[PBE-D4] H-form Si-AlAsO4 (ATO): −ΔE_ads(NH3) = 139 kJ/mol, −ΔE_ads(PH3) = 70.8 kJ/mol, volumetric mass density = 2.58 g/cc, PLD = 4.1 angstrom
[the DFT code (rVV10)] proton form of silicon-containing chabazite-type AlPO4: −ΔE_ads(NH3) = 140 kJ/mol, −ΔE_ads(H2O) = 93.0 kJ/mol, −ΔE_ads(PH3) = 64.0 kJ/mol, PLD = 3.4 angstrom